LAK on r2SCAN geometries predicts that a Zn atom (with a share of the trapped electrons; neighbours O at 1.94, 2.08 and 2.14 Å; nearest metal Zn at 2.49 Å; 3.65 Å from the defect) at interstitial H (charge -1; as a hydroxyl; nearest metals Zn at 2.5 Å, Ga at 2.6 Å, Zn at 2.6 Å, Zn at 2.6 Å and Zn at 2.6 Å) in amorphous Ga-Zn mixed oxide with a molar Ga-to-Zn ratio of 1:1 (remark: such values missed their lab check; a learned potential made the glass; it may ionize in a larger cell; metals trap two of the electrons, and in HSE06 such forms are almost never as stable as charge +1; includes a lasting rearrangement of the glass) has a ⁶⁷Zn NMR quadrupolar coupling parameter C_Q of -20.2 MHz and an EFG asymmetry parameter η of 0.68. LAK on r2SCAN geometries gives a Zn atom (bonded to 4 O; 3.84 Å from the defect) at an O vacancy (charge +2; the missing O was bonded to 2 Ga and 1 Zn; nearest metals Zn at 1.8 Å, Ga at 2.2 Å, Ga at 2.3 Å, Zn at 2.9 Å and Zn at 3.4 Å) in non-crystalline InGaZnO₄ (remark: such values missed their lab check; a learned potential made the glass) a ⁶⁷Zn NMR quadrupolar coupling parameter C_Q of 24.6 MHz.